PET-OMat-S (machine-learned potential) run on Ru2CoNi (P2/m) finished: energy of formation = 0.37 eV per atom
GGA-PBEsol run on MoSe2, sheet, -3% biaxial strain in its plane finished: lowest optical phonon at the zone centre (negative if imaginary) = 169.6 cm⁻¹
GGA-PBEsol run on Ag2GaAlS4 (I-4), +1.6% biaxial strain in the (001) plane finished: energy relative to the unstrained cell = 2.136 meV/atom, mean in-plane stress, positive in tension = 1.018 GPa
PET-OMat-S (machine-learned potential) run on IrSn2 (Fm-3m), at 2 GPa finished: lowest optical phonon at the zone centre (negative if imaginary) = 141.2 cm⁻¹
GFN1-xTB (tight binding) run on InGa3As4 (P-4m2) finished: bulk modulus = 60 GPa
PBE+D3(BJ) run on AlB3N4 (Imm2), at 3 GPa (remark: without LO-TO splitting) finished: top optical phonon = 1539 cm⁻¹
r2SCAN+D3(BJ) run on Bi3SbTe6 (R3m), -0.5% biaxial strain in the (0001) plane finished: strain normal to the (0001) plane = 0.568 %
GGA-PBE run on WMoN2 (P-6m2), on the lattice of TaMoN2 finished: density of states within about 0.2 eV of the Fermi level = 0.601 states/eV per atom
PET-MAD-S 1.6 (machine-learned potential) run on Ag3AuCu2Sn2 (Pm), -1.5% biaxial strain in the (010) plane finished: energy relative to the unstrained cell = 2.138 meV/atom, mean in-plane stress, positive in tension = -1.270 GPa
rev-vdW-DF2 run on Mo2SeTe3 (P-6m2), -2% biaxial strain in the (0001) plane finished: strain normal to the (0001) plane = 1.031 %
Stillinger-Weber (force field) run on Cd4S2SeTe (R3m), +1% biaxial strain in the (0001) plane finished: energy relative to the unstrained cell = 1.873 meV/atom, mean in-plane stress, positive in tension = 1.053 GPa
PBE+D3(BJ) run on WMoS3Se (P3m1), -1% biaxial strain in the (0001) plane finished: energy relative to the unstrained cell = 3.110 meV/atom, mean in-plane stress, positive in tension = -2.842 GPa
r²SCAN run on MnFeCo2 (P4mm), +1% uniaxial strain along [100], other dimensions held finished: net moment = 2.29 μB per atom
PET-MAD-S 1.6 (machine-learned potential) run on In2GaAlSe6 (R3), -1% uniaxial strain along [11-20] finished: volume = 23.2 Å³ per atom
PBE0@PBE run on MgHgAl4O8 (F-43m) finished: computed band gap = 4.82 eV
GGA-PBE run on Al2SeS (Pmn2_1), +0.5% uniaxial strain along [001] (remark: without LO-TO splitting) finished: top optical phonon = 458 cm⁻¹
LDA run on CoPdGeSi (Pm) finished: volume = 13.2 Å³ per atom
r²SCAN run on hcp Re finished: density of states within about 0.2 eV of the Fermi level = 0.802 states/eV per atom, mean Fermi velocity = 5.713 10⁵ m/s, melting point = 2777 K [measured: melting point = 3453 K (ε)]
PET-OMat-S (machine-learned potential) run on NiCoPtAl3 (P4mm) finished: volume = 12.8 Å³ per atom
GGA-PBE run on HfV2O6 (C222), -3% biaxial strain in the (100) plane finished: volume = 20.3 Å³ per atom
GGA-PBE run on hexagonal YAlO3 (P63/mmc) finished: hole mass (harmonic mean over directions) = 1.220 m_e
PW91 run on TaVC2 (P4/mmm) finished: energy of formation = -0.53 eV per atom
MACE-MPA-0 (machine-learned potential) run on SrCaHf2O6 (I-42m) finished: volume = 13.5 Å³ per atom
GFN1-xTB (tight binding) run on WMoS4 (P-6m2), +3% biaxial strain in the (0001) plane (remark: doubtful: it relaxed to a cell whose proportions differ from the given one's by over 8%) finished: hole mass (harmonic mean over directions) = 0.642 m_e, energy relative to the unstrained cell = 19.63 meV/atom, mean in-plane stress, positive in tension = 5.788 GPa